Calculated properties

| formula | system | theory | remark | C_Q (e²qQ/h) of ⁷¹Ga [MHz] |
|---|---|---|---|---|
| amorphous InGaZnO4 of low density (4.75 g/cm³) | Ga atom (bonded to 4 O; 3.26 Å from the defect) at an O vacancy holding one H (charge +1; as H on metal; the missing O was bonded to 2 In and 1 Ga; nearest metals Ga at 1.9 Å, In at 2.4 Å, In at 2.9 Å, Zn at 3.3 Å and Zn at 4.0 Å) | HSE06 on r²SCAN geometries | such values missed their lab check; a learned potential made the glass | -20.5 |